First-principles data

Task: estimate the r2SCAN result for intermetallic ZrPtCu4 [F-43m].
Answer: volume-specific absorption cross-section σ_abs/V of a small sphere in H₂O (400–700 nm) 11 μm²/μm³ and volume-specific absorption cross-section σ_abs/V of a small sphere in H₂O (700–1350 nm) 8.2 μm²/μm³

Task: estimate the r2SCAN result for intermetallic Fe2MnAl [Immm].
Answer: volume-specific absorption cross-section σ_abs/V of a small sphere in H₂O (400–700 nm) 13 μm²/μm³ and volume-specific absorption cross-section σ_abs/V of a small sphere in H₂O (700–1350 nm) 4.2 μm²/μm³

Q: What does r2SCAN give for intermetallic SrMg3Pd2 [P6/mmm]?
A: The volume-specific absorption cross-section σ_abs/V of a small sphere in H₂O (400–700 nm) is 40 μm²/μm³ and the volume-specific absorption cross-section σ_abs/V of a small sphere in H₂O (700–1350 nm) is 3.5 μm²/μm³.

Task: estimate the r2SCAN result for manganese iron platinum nitride (MnFe2PtN) [P4/mmm].
Answer: volume-specific absorption cross-section σ_abs/V of a small sphere in H₂O (400–700 nm) 13 μm²/μm³ and volume-specific absorption cross-section σ_abs/V of a small sphere in H₂O (700–1350 nm) 6.1 μm²/μm³

Q: What does r2SCAN give for intermetallic Y2Au2Sn [P4/mbm]?
A: The volume-specific absorption cross-section σ_abs/V of a small sphere in H₂O (400–700 nm) is 17 μm²/μm³ and the volume-specific absorption cross-section σ_abs/V of a small sphere in H₂O (700–1350 nm) is 4.0 μm²/μm³.

Q: What does r2SCAN+rVV10 give for BiNb3Te3 [P63/m]?
A: The volume-specific absorption cross-section σ_abs/V of a small sphere in H₂O (400–700 nm) is 11 μm²/μm³ and the volume-specific absorption cross-section σ_abs/V of a small sphere in H₂O (700–1350 nm) is 4.6 μm²/μm³.

Task: estimate the r2SCAN result for intermetallic Y2Pd6Sn [P-3m1].
Answer: volume-specific absorption cross-section σ_abs/V of a small sphere in H₂O (400–700 nm) 17 μm²/μm³ and volume-specific absorption cross-section σ_abs/V of a small sphere in H₂O (700–1350 nm) 5.3 μm²/μm³

Task: estimate the r2SCAN result for palladium selenide (Pd5Se) [C2/m].
Answer: volume-specific absorption cross-section σ_abs/V of a small sphere in H₂O (400–700 nm) 17 μm²/μm³ and volume-specific absorption cross-section σ_abs/V of a small sphere in H₂O (700–1350 nm) 4.1 μm²/μm³

Task: estimate the r2SCAN result for Ba2Au7Al12 [P-6].
Answer: volume-specific absorption cross-section σ_abs/V of a small sphere in H₂O (400–700 nm) 14 μm²/μm³ and volume-specific absorption cross-section σ_abs/V of a small sphere in H₂O (700–1350 nm) 4.0 μm²/μm³

Q: What does r2SCAN give for intermetallic YPd4Sn [C2/m]?
A: The volume-specific absorption cross-section σ_abs/V of a small sphere in H₂O (400–700 nm) is 20 μm²/μm³ and the volume-specific absorption cross-section σ_abs/V of a small sphere in H₂O (700–1350 nm) is 5.8 μm²/μm³.

Q: What does r2SCAN give for intermetallic Ti2RuAl3 [P63/mmc]?
A: The volume-specific absorption cross-section σ_abs/V of a small sphere in H₂O (400–700 nm) is 16 μm²/μm³ and the volume-specific absorption cross-section σ_abs/V of a small sphere in H₂O (700–1350 nm) is 3.8 μm²/μm³.

Task: estimate the r2SCAN result for intermetallic Sc2Cu2Ga [Immm].
Answer: volume-specific absorption cross-section σ_abs/V of a small sphere in H₂O (400–700 nm) 25 μm²/μm³ and volume-specific absorption cross-section σ_abs/V of a small sphere in H₂O (700–1350 nm) 4.9 μm²/μm³

Q: What does r2SCAN give for intermetallic V2CrRh [P4/mmm]?
A: The volume-specific absorption cross-section σ_abs/V of a small sphere in H₂O (400–700 nm) is 8.8 μm²/μm³ and the volume-specific absorption cross-section σ_abs/V of a small sphere in H₂O (700–1350 nm) is 3.8 μm²/μm³.

Task: estimate the r2SCAN result for ZrAl [P4/mmm].
Answer: volume-specific absorption cross-section σ_abs/V of a small sphere in H₂O (400–700 nm) 15 μm²/μm³ and volume-specific absorption cross-section σ_abs/V of a small sphere in H₂O (700–1350 nm) 7.2 μm²/μm³

Task: estimate the r2SCAN result for VCrIrAl [F-43m].
Answer: volume-specific absorption cross-section σ_abs/V of a small sphere in H₂O (400–700 nm) 7.3 μm²/μm³ and volume-specific absorption cross-section σ_abs/V of a small sphere in H₂O (700–1350 nm) 4.4 μm²/μm³

Task: estimate the r2SCAN result for niobium aluminum telluride (Nb6AlTe) [Pm-3].
Answer: volume-specific absorption cross-section σ_abs/V of a small sphere in H₂O (400–700 nm) 10 μm²/μm³ and volume-specific absorption cross-section σ_abs/V of a small sphere in H₂O (700–1350 nm) 3.6 μm²/μm³

Q: What does r2SCAN give for intermetallic SrLaSn2 [P4/mmm]?
A: The volume-specific absorption cross-section σ_abs/V of a small sphere in H₂O (400–700 nm) is 16 μm²/μm³ and the volume-specific absorption cross-section σ_abs/V of a small sphere in H₂O (700–1350 nm) is 6.0 μm²/μm³.

Task: estimate the r2SCAN result for intermetallic Y4Ru3Ag [P4/mmm].
Answer: volume-specific absorption cross-section σ_abs/V of a small sphere in H₂O (400–700 nm) 19 μm²/μm³ and volume-specific absorption cross-section σ_abs/V of a small sphere in H₂O (700–1350 nm) 5.9 μm²/μm³

Q: What does r2SCAN give for Ag2AuTe3 [Immm]?
A: The volume-specific absorption cross-section σ_abs/V of a small sphere in H₂O (400–700 nm) is 26 μm²/μm³ and the volume-specific absorption cross-section σ_abs/V of a small sphere in H₂O (700–1350 nm) is 2.5 μm²/μm³.

Q: What does r2SCAN give for intermetallic Hf3ZnAl3 [C2/m]?
A: The volume-specific absorption cross-section σ_abs/V of a small sphere in H₂O (400–700 nm) is 14 μm²/μm³ and the volume-specific absorption cross-section σ_abs/V of a small sphere in H₂O (700–1350 nm) is 5.9 μm²/μm³.

Task: estimate the r2SCAN result for intermetallic Zr3NbAl12 [P4mm].
Answer: volume-specific absorption cross-section σ_abs/V of a small sphere in H₂O (400–700 nm) 11 μm²/μm³ and volume-specific absorption cross-section σ_abs/V of a small sphere in H₂O (700–1350 nm) 4.3 μm²/μm³

Q: What does r2SCAN give for 1T-lithium vanadium disulfide?
A: The volume-specific absorption cross-section σ_abs/V of a small sphere in H₂O (400–700 nm) is 6.4 μm²/μm³ and the volume-specific absorption cross-section σ_abs/V of a small sphere in H₂O (700–1350 nm) is 5.4 μm²/μm³.

Task: estimate the r2SCAN result for W2Co21B6 [Fm-3m].
Answer: volume-specific absorption cross-section σ_abs/V of a small sphere in H₂O (400–700 nm) 12 μm²/μm³ and volume-specific absorption cross-section σ_abs/V of a small sphere in H₂O (700–1350 nm) 3.7 μm²/μm³

Q: What does r2SCAN give for intermetallic SrYAg2 [Amm2]?
A: The volume-specific absorption cross-section σ_abs/V of a small sphere in H₂O (400–700 nm) is 36 μm²/μm³ and the volume-specific absorption cross-section σ_abs/V of a small sphere in H₂O (700–1350 nm) is 6.4 μm²/μm³.